Computed values

compound	space group	method	formation energy from the elements [eV atom⁻¹]
Co1 O32 Y15	Cm, #8	r²SCAN	-3.06
intermetallic Rh2Cu	P-3m1, #164	r²SCAN	0.03
strontium tin oxide Sr3Sn2O7	Cmcm, #63	r²SCAN+rVV10	-2.65
vanadium telluride V3Te4	C2/m, #12	r²SCAN	-0.59
palladium aluminum tungsten oxide PdAl7W12O48	P1, #1	r²SCAN	-2.47
AlSnO3	P-31m	r²SCAN	-2.37
Tm2InTe	Cmcm	r²SCAN	-1.03
intermetallic Ba2Bi	I4/mmm, #139	GGA-PBEsol	-0.83
magnesium chromium niobium nitride Mg16Cr7NbN24	Pm, #6	r²SCAN	-0.90
B2 C2 Ca1	I4/mcm, #140	r²SCAN	-0.43
B3 In1 O6	Ibam, #72	HSE	-2.21
bismuth scandium oxide BiSc6O12	R-3, #148	r²SCAN	-3.15